DFT results

r²SCAN gives a (010) slab of orthorhombic SnO2 (stannic oxide) (Pbcn, #60) (terminated by 2 O over 2 Sn) an energy of occupied surface states above the valence band maximum of 0.15 eV and a mean of the two principal surface stresses (tension positive) of 0.3 N/m.